Simulation summary

HSE06 predicts that ordered K$_{0.5}$Na$_{0.5}$CuS (Imm2, #44) has an energy of mixing from KCuS and NaCuS in the P63/mmc structure of 21.78 meV/atom.